Simulation summary

monoclinic C₅H₄N₄O (C2/c)
functional: r2SCAN+rVV10
average Bader charge of C: 0.41 e
average Bader charge of H: 0.25 e
average Bader charge of O: -0.72 e
average Bader charge of N: -0.58 e

trigonal Br6 Cs1 In1 Sn1 (P312)
functional: r2SCAN+rVV10
average Bader charge of Cs: 0.87 e
average Bader charge of In: 1.55 e
average Bader charge of Sn: 1.21 e
average Bader charge of Br: -0.61 e

tetragonal Ba1 Ir1 Ti1 (P4/nmm)
functional: r²SCAN
average Bader charge of Ba: 1.04 e
average Bader charge of Ti: 1.36 e
average Bader charge of Ir: -2.40 e

hexagonal Ce2 Co1 Si3 (P6/mmm)
functional: r²SCAN
average Bader charge of Ce: 1.45 e
average Bader charge of Co: -0.78 e
average Bader charge of Si: -0.71 e

Co2Ni3Pt4 (C2/m)
functional: r²SCAN
average Bader charge of Co: 0.40 e
average Bader charge of Ni: 0.31 e
average Bader charge of Pt: -0.43 e

hexagonal Be1 Pd6 Sb2 (P-62m)
functional: r²SCAN
average Bader charge of Pd: -0.43 e
average Bader charge of Be: 1.48 e
average Bader charge of Sb: 0.54 e

trigonal As2 K1 Rb1 Sn2 (P3m1)
functional: r2SCAN+rVV10
average Bader charge of Rb: 0.72 e
average Bader charge of K: 0.75 e
average Bader charge of Sn: 0.25 e
average Bader charge of As: -0.99 e

orthorhombic H1 Mn2 O5 V1 (Pnma)
functional: r2SCAN+U
average Bader charge of Mn: 1.59 e
average Bader charge of V: 2.28 e
average Bader charge of O: -1.22 e
average Bader charge of H: 0.62 e